Simulation summary

mBEEF predicts that an In$_\text{Ge}$ center (site 1 of 3) in CGeSiSn in No. 8 (1 in 6) (remark: doubtful: it includes the strain energy of another functional's geometry) has a substitutional energy of 1.48 eV.
r2SCAN+SOC gives a neutral Ti$_\text{Mo}$ center (site 1 of 4) in Mo$_{6}$NbTi in No. 38 (32-atom cell, from the pure elements) (remark: doubtful: it includes the strain energy of another functional's geometry) a ΔE$_{f}$ of 0.02 eV.
hybrid DFT (HSE06) predicts that the (100) surface plane of HRbS in No. 63 (12.2 Å film) has a surface energy per unit area of 0.14 J/m².
hybrid DFT (HSE06) predicts that AlAs$_{2}$Ga$_{3}$P$_{2}$ in No. 6 has a CBM effective mass of 0.15 m_0.